Relaxed structures from a DFT study of interstitial N at the metastable form of the coincidence interface of Si-terminated NiSi2(111) with N-terminated TiN(111)

They can include metastable forms and reference structures, such as a clean host or a free molecule. Learned potentials proposed many of the starting structures, and made any amorphous part.

A slab (N49Ni36Si72Ti36), relaxed in r2SCAN with the first 45 atoms held:
193
Lattice="9.52 3.2978 0 -7.616 6.5957 0 0 0 37.06" pbc="T T F"
Ti 0.23 1.734 12.432
Ti 2.212 3.739 12.417
Ti -0.53 4.455 12.404
Ti -3.425 4.989 12.533
Ti -6.394 5.539 12.548
Ti -2.58 2.3 12.554
Ti 7.956 2.834 12.62
Ti 5.018 3.283 12.619
Ti 4.136 5.991 12.556
Ti 1.374 6.605 12.563
Ti -1.523 7.114 12.591
Ti -4.482 7.619 12.559
N 1.815 2.122 13.595
N -0.968 2.896 13.588
N 1.079 4.915 13.586
N 6.617 3.94 13.657
N -1.768 5.422 13.721
N 0.097 7.712 13.653
N -2.883 8.163 13.653
N 0.018 0.171 13.757
N -3.869 3.402 13.806
N 3.673 4.339 13.753
N -4.79 5.954 13.805
N 2.978 7.175 13.816
Si -5.063 4.414 14.689
Si 0.92 1.249 14.901
Si -1.271 4.122 14.89
Si 2.285 4.577 14.89
Si 6.45 4.294 15.331
Si 0.495 7.688 15.328
Si -3.096 7.839 15.33
Ni -3.22 3.271 15.869
Ni -4.995 6.576 15.873
Ni 2.54 6.683 15.871
Ni 0.652 3.313 16.087
Ni 8.339 3.252 16.106
Ni 4.474 3.402 16.109
Ni -1.339 6.583 16.13
Si -1.232 2.18 16.622
Si 2.574 2.246 16.631
Si 0.606 5.511 16.635
Si 6.363 2.216 16.683
Si -3.17 5.428 16.709
Si 4.391 5.565 16.71
Si 2.633 8.836 16.715
N 0.004 0.008 6.516
N 4.777 1.66 6.526
N 1.918 2.205 6.501
N -0.951 2.758 6.5
N -3.806 3.309 6.519
N 6.666 3.855 6.528
N 3.822 4.408 6.516
N 0.964 4.967 6.5
N -1.897 5.515 6.512
N -4.749 6.054 6.518
N 2.866 7.163 6.52
N 0.008 7.716 6.527
Ti 1.592 0.562 7.322
Ti -1.262 1.109 7.331
Ti 3.501 2.762 7.33
Ti 0.643 3.311 7.298
Ti -2.212 3.862 7.318
Ti -5.069 4.41 7.335
Ti 5.408 4.958 7.342
Ti 2.549 5.507 7.323
Ti -0.31 6.061 7.326
Ti -3.167 6.613 7.337
Ti 1.593 8.254 7.343
Ti 6.355 2.211 7.362
N 0.315 1.655 8.839
N 2.24 3.852 8.838
N -0.624 4.42 8.835
N -2.549 2.211 8.867
N 7.933 2.769 8.886
N 5.084 3.298 8.885
N -3.481 4.961 8.879
N -6.343 5.51 8.884
N 4.133 6.053 8.883
N 1.289 6.623 8.866
N -1.567 7.162 8.881
N -4.426 7.69 8.865
Ti 0.004 0.01 10.014
Ti 1.914 2.192 9.978
Ti -0.959 2.765 9.974
Ti -3.813 3.313 10.035
Ti 3.82 4.407 10.013
Ti 0.976 4.97 9.973
Ti -1.896 5.514 9.998
Ti -4.752 6.047 10.036
Ti 2.873 7.167 10.043
Ti 6.653 3.864 10.066
Ti 0.024 7.723 10.062
Ti -2.845 8.24 10.059
N 1.581 0.55 11.249
N 0.642 3.308 11.178
N -2.216 3.877 11.239
N 2.562 5.499 11.249
N 6.355 2.213 11.346
N 3.509 2.709 11.267
N -5.07 4.408 11.297
N 8.212 4.426 11.269
N 5.385 4.946 11.3
N -0.269 6.093 11.258
N -3.146 6.6 11.29
N 1.592 8.277 11.3
Si -3.196 3.299 18.178
Si -5.032 6.578 18.179
Si 2.56 6.648 18.179
Si 0.653 3.313 18.3
Si 8.323 3.317 18.313
Si 4.425 3.356 18.315
Si -1.274 6.561 18.331
Ni -1.292 2.228 19.024
Ni 2.562 2.164 19.03
Ni 6.364 2.219 19.015
Ni 0.684 5.539 19.042
Ni -3.18 5.47 19.083
Ni 4.428 5.547 19.076
Ni 2.596 8.809 19.088
Si 0.638 1.123 19.796
Si -1.241 4.413 19.795
Si 2.549 4.39 19.793
Si 6.343 4.426 19.791
Si -3.151 7.689 19.801
Si 0.664 7.722 19.809
Si -5.063 4.408 19.857
Si -1.261 2.219 21.355
Si 2.562 2.183 21.357
Si 6.372 2.221 21.358
Si -3.169 5.495 21.386
Si 0.659 5.516 21.368
Si 4.448 5.519 21.377
Si 2.571 8.798 21.393
Ni 0.637 1.113 22.137
Ni -1.248 4.418 22.128
Ni 2.551 4.372 22.124
Ni 6.36 4.426 22.12
Ni -3.133 7.707 22.138
Ni -5.06 4.398 22.192
Ni 0.65 7.714 22.153
Si -3.146 3.314 22.939
Si 0.635 3.308 22.925
Si 4.476 3.314 22.907
Si 8.247 3.318 22.92
Si -5.051 6.612 22.889
Si -1.246 6.604 22.942
Si 2.549 6.583 22.901
Si 0.638 1.115 24.485
Si -5.058 4.399 24.5
Si -1.265 4.413 24.495
Si 2.545 4.381 24.471
Si 6.379 4.433 24.47
Si -3.126 7.715 24.481
Si 0.643 7.702 24.498
Ni 0.614 3.307 25.246
Ni 4.503 3.334 25.217
Ni 8.244 3.322 25.232
Ni -5.033 6.612 25.175
Ni 2.548 6.563 25.193
Ni -3.156 3.318 25.259
Ni -1.252 6.599 25.266
Si 2.563 2.219 25.883
Si 2.562 8.802 25.891
Si -1.269 2.201 26.096
Si -3.175 5.519 26.078
Si 0.648 5.487 26.079
Si 4.461 5.525 26.061
Si -1.225 8.801 26.078
Si 4.53 3.35 27.583
Si -5.072 6.641 27.647
Si 2.526 6.616 27.572
Si 0.598 3.213 27.739
Si -3.192 3.327 27.664
Si 8.306 3.348 27.718
Si -1.241 6.59 27.668
Ni 2.631 2.281 28.062
Ni 2.563 8.775 28.064
Ni -1.357 2.229 28.356
Ni -3.179 5.514 28.355
Ni 0.665 5.501 28.356
Ni 4.41 5.573 28.367
Ni -1.234 8.788 28.356
Si 2.547 4.384 29.011
Si -1.255 4.415 29.094
Si -3.154 7.702 29.117
Ni 0.863 1.065 29.215
Si 6.362 4.354 29.194
Si -5.143 4.491 29.211
Si 0.755 7.749 29.18
Si 2.644 2.021 30.368
Si 2.605 8.935 30.402
N 3.072 3.751 30.591
Si 4.453 4.856 30.728
